- monoclinic ZrO₂, Y-Al pair (Y(Zr)–Al(Zr)), charge -1, spin 1/2, about C1 symmetry, nucleus: Zr with 7 O at 2.05 to 2.28 Å, 6.76 Å from the atom with the most spin: DD-PBE0 on HSE06 geometries (remark: this charge is never the stable one; the isotropic part is numerically unsure by about 3 MHz; the isotropic part lacks core polarization) isotropic ⁹¹Zr hyperfine coupling a -1.25 MHz
- amorphous InGaZnO4 with 6.9 OH per nm², band of the symmetric Si-O stretch of O bonded to Ga and Si (mixed with the bend of OH bonded to Ga and In; Ga-O stretch of O bonded to Ga and Si; one mode per cell) at the reacting site after the step O-H* + O-SiH3* → (O)2SiH2* + H2 (earlier: SiH3(NiPr2) binds at O-H and loses NiPr2 as HNiPr2), 1.2 nm² cell: rev-vdW-DF2 (remark: not checked against measurements; one small patch, and a learned potential made the glass; the product may have lower forms) infrared intensity (per cell, field normal to the surface) 94 km/mol
- hafnon (HfSiO₄), vacancy-P pair (Vac(Hf)–P(Si)), charge 0, spin 1/2, about C1 symmetry, nucleus: O with 1 Si at 1.63 Å and 2 Hf at 2.11 to 2.26 Å, 2.85 Å from the atom with the most spin: r2SCAN on HSE06 geometries (remark: this charge is never the stable one; in a test radical the isotropic part was over 25% off the all-electron value) isotropic ¹⁷O hyperfine coupling a -3.96 MHz, axial ¹⁷O hyperfine coupling b (A∥ = a + 2b) -3.54 MHz
- amorphous mixed oxide of indium, gallium and zinc in the atomic proportions 3:1:2, In atom (bonded to 5 O; 3.03 Å from the defect) at an O vacancy (charge +2; the missing O was bonded to 3 In; nearest metals In at 2.5 Å, In at 2.6 Å, In at 3.0 Å, Zn at 3.2 Å and Zn at 3.4 Å): HSE06 on r2SCAN geometries (remark: such values missed their lab check, which had only other elements; a learned potential made the glass) quadrupole coupling C_Q of ¹¹⁵In 463 MHz
- h-BN (space group P6₃/mmc), N-B pair (N(B)–B(N)), at the measured lattice, charge +1, spin 1/2, about Cs symmetry, nucleus: N with 3 B at 1.41 to 1.46 Å, 2.92 Å from the atom with the most spin: r2SCAN on HSE06 geometries quadrupole coupling eQVzz/h of ¹⁴N -1.06 MHz, net spin on the atom (in its Voronoi cell) 0.063 electrons
- an O vacancy near the interface of Al2O3 on Si(001), 2.8 Å into the amorphous Al2O3 from interface 1, the upper (001) face of Si against Al2O3, total charge +1, reaction: H in the O vacancy → the vacancy + H on a nearby anion: HSE06 + transition-state theory with a kT/h prefactor (remark: one path at one site in one model; not checked against measurements) log10 of the zero-point-corrected forward rate per second (at 125 °C) -27.5, log10 of the zero-point-corrected forward rate per second (at 400 °C) -10.8, log10 of the zero-point-corrected reverse rate per second (at 125 °C) 4.4, log10 of the zero-point-corrected reverse rate per second (at 400 °C) 8.1
- H₂* → 2 H* on (CH₃)₃CN-precovered Mo(321) (3.0 (CH₃)₃CN/nm²), periodic surface cell of 1.67 square nanometres: RPBE//rev-vdW-DF2 (remark: the layer has a lower arrangement that the search missed; the layer rearranges into a higher form than its reference, and a lower one may exist; the search may have missed a lower arrangement of the layer; the clean surface's cell may differ in width) energy of the transition state less that on the clean surface, both relative to the gas 0.63 eV
- ferroelectric LiNbO₃, Gd incorporated on the Li sublattice (Gd(Li)): DD-RSH-CAM (remark: 4f levels left out) transition level above valence band (+2/+1) 5.10 eV, transition level below conduction band (+2/+1) 1.09 eV